| Compound | Symmetry | Case | Method | Result |
|---|---|---|---|---|
| C | Fd-3m | (Be_C–Va_C) defect complex, charge -2, spin 1, about C3v symmetry, nucleus: C with 4 C at 1.52 to 1.56 Å, 1.52 Å from the atom with the most spin, mean of 3 alike | hybrid DFT (HSE06) | carbon-13 contact hyperfine coupling -8.80 MHz; ¹³C anisotropic hyperfine parameter b (A∥ = a + 2b) 0.58 MHz; Voronoi spin population of the atom -0.006 electrons; local s-channel spin population (PAW-sphere projection) -0.003 electrons; spin-up minus spin-down p occupation in the atom's PAW sphere -0.012 electrons |
| 4H-SiC | - | beryllium substituting for silicon neighboring vanadium substituting for silicon, 4H polytype, charge 0, spin 1/2, on the hexagonal site of Si and the quasi-cubic site of Si, about C1 symmetry, nucleus: C with 4 Si at 1.89 to 1.90 Å, 2.97 Å from the atom with the most spin | DD-PBE0 on HSE06 geometries | carbon-13 contact hyperfine coupling 10.5 MHz; ¹³C anisotropic hyperfine parameter b (A∥ = a + 2b) 7.45 MHz; Voronoi spin population of the atom 0.065 electrons |